tetragonal SnAlHf6 (#123) / r2SCAN / Im ε_inter at ħω = 0.5 eV: 76 / Im ε_inter at ħω = 0.75 eV: 53 / Im ε_inter at ħω = 1 eV: 50 / Im ε_inter at ħω = 1.25 eV: 42 / Im ε_inter at ħω = 1.5 eV: 31 / Im ε_inter at ħω = 2 eV: 22
FeNi14Sb (P4/mmm) / r2SCAN / 3d orbital population per Fe atom (occupied states): 6.5 / mean energy of the filled iron 3d states measured from the Fermi level: -3.68 eV / 3d orbital population per Ni atom (occupied states): 8.8 / mean energy of the filled nickel 3d states measured from the Fermi level: -2.30 eV / 5s orbital population per Sb atom (occupied states): 1.6 / mean energy of the filled antimony 5s states measured from the Fermi level: -11.37 eV
monoclinic Pu2InCsCl8 (#10) / r²SCAN+U / 5p orbital population per Cs atom (occupied states): 6.0 / centroid of the occupied Cs 5p PDOS (E_VBM = 0): -7.18 eV / 5s orbital population per In atom (occupied states): 1.9 / centroid of the occupied In 5s PDOS (E_VBM = 0): -2.08 eV / 5p orbital population per In atom (occupied states): 0.6 / 6d orbital population per Pu atom (occupied states): 1.7
Y3Cu2Al7 (R-3m) / r2SCAN / absorption cross section per particle volume (C_abs/V) for a small sphere immersed in water, 400 to 700 nm: 11 μm²/μm³ / absorption cross section per particle volume (C_abs/V) for a small sphere immersed in water, 700 to 1350 nm: 4.0 μm²/μm³